Simulation summary

crystal  case  functional  N(E) within ~0.2 eV of E<sub>F</sub> [states/eV per atom]
BaMgAu<sub>2</sub>  (11-20)-oriented film, film thickness ~14 Å, plane indexed on the ordered lattice, Cu replacing the outermost Au atoms  r2SCAN  0.546